## Zr2Ga in I4/mcm, r2SCAN structure
DFT (r2SCAN) results
product of bulk resistivity and electron mean free path for current along a, with constant mean free path: 14.8 ×10⁻¹⁶ Ω m²
product of bulk resistivity and electron mean free path for current along c, with constant mean free path: 9.20 ×10⁻¹⁶ Ω m²
resistivity times electron mean free path (same λ for all states, from the directional mean of the conductivity): 12.3 ×10⁻¹⁶ Ω m²

## YNi2 in Fd-3m, r2SCAN structure
LAK results
ρ₀λ figure of merit in the constant-mean-free-path approximation: 22.1 ×10⁻¹⁶ Ω m²

## Y₂CH₂ in #164, structure optimized with r2SCAN
DFT (r2SCAN) results
product of bulk resistivity and electron mean free path for current along a, with constant mean free path: 162 ×10⁻¹⁶ Ω m²
product of bulk resistivity and electron mean free path for current along c, with constant mean free path: 113 ×10⁻¹⁶ Ω m²
resistivity times electron mean free path (same λ for all states, from the directional mean of the conductivity): 141 ×10⁻¹⁶ Ω m²

## B2 AuCd in Pm-3m
RPBE results
remark: not checked against measurements; the lattice has imaginary phonons at 295 K in one or more functionals
ρ₀λ figure of merit in the constant-mean-free-path approximation: 9.56 ×10⁻¹⁶ Ω m²

## B2 ScAl in Pm-3m, r2SCAN structure
LAK results
ρ₀λ figure of merit in the constant-mean-free-path approximation: 20.1 ×10⁻¹⁶ Ω m²

## V2AlC MAX phase in P63/mmc
DFT-PBEsol results
remark: not checked against measurements
product of bulk resistivity and electron mean free path for current along a, with constant mean free path: 9.30 ×10⁻¹⁶ Ω m²
product of bulk resistivity and electron mean free path for current along c, with constant mean free path: 29.6 ×10⁻¹⁶ Ω m²
ρλ averaged over directions at constant λ: 12.1 ×10⁻¹⁶ Ω m²

## ZrNiSb in #62, r2SCAN cell and atomic positions, with c > a > b
DFT (r2SCAN) results
product of bulk resistivity and electron mean free path for current along a, with constant mean free path: 15.4 ×10⁻¹⁶ Ω m²
ρλ along the b axis at constant λ: 24.2 ×10⁻¹⁶ Ω m²
product of bulk resistivity and electron mean free path for current along c, with constant mean free path: 29.5 ×10⁻¹⁶ Ω m²
resistivity times electron mean free path (same λ for all states, from the directional mean of the conductivity): 21.4 ×10⁻¹⁶ Ω m²

## BaCuP in P63/mmc, r2SCAN structure
DFT (r2SCAN) results
product of bulk resistivity and electron mean free path for current along a, with constant mean free path: 88.1 ×10⁻¹⁶ Ω m²
product of bulk resistivity and electron mean free path for current along c, with constant mean free path: 177 ×10⁻¹⁶ Ω m²
resistivity times electron mean free path (same λ for all states, from the directional mean of the conductivity): 106 ×10⁻¹⁶ Ω m²

## BaGe in #63, relaxed using the r2SCAN functional, c the shortest axis and b the longest
DFT (r2SCAN) results
product of bulk resistivity and electron mean free path for current along a, with constant mean free path: 74.5 ×10⁻¹⁶ Ω m²
ρλ along the b axis at constant λ: 230 ×10⁻¹⁶ Ω m²
product of bulk resistivity and electron mean free path for current along c, with constant mean free path: 43.2 ×10⁻¹⁶ Ω m²
resistivity times electron mean free path (same λ for all states, from the directional mean of the conductivity): 73.3 ×10⁻¹⁶ Ω m²

## LiRhAl2 in Fm-3m
LAK results
remark: not checked against measurements
ρ₀λ figure of merit in the constant-mean-free-path approximation: 8.37 ×10⁻¹⁶ Ω m²

## Sc₄NCl₆ in #55, relaxed using the r2SCAN functional, c the shortest axis and b the longest
LAK results
product of bulk resistivity and electron mean free path for current along a, with constant mean free path: 483 ×10⁻¹⁶ Ω m²
ρλ along the b axis at constant λ: 490 ×10⁻¹⁶ Ω m²
product of bulk resistivity and electron mean free path for current along c, with constant mean free path: 16.4 ×10⁻¹⁶ Ω m²
resistivity times electron mean free path (same λ for all states, from the directional mean of the conductivity): 46.2 ×10⁻¹⁶ Ω m²

## Nb5Ni4P4 in I4/m, r2SCAN structure
DFT-PBEsol results
product of bulk resistivity and electron mean free path for current along a, with constant mean free path: 24.5 ×10⁻¹⁶ Ω m²
product of bulk resistivity and electron mean free path for current along c, with constant mean free path: 20.4 ×10⁻¹⁶ Ω m²
resistivity times electron mean free path (same λ for all states, from the directional mean of the conductivity): 23.0 ×10⁻¹⁶ Ω m²